Simulation summary

formula; symmetry; system; theory; remark; surface energy σ [J/m^2]
BaInP; P4/nmm; (100) surface, 11.3 Å film; GAM; doubtful: it includes the strain energy of another functional's geometry; 0.5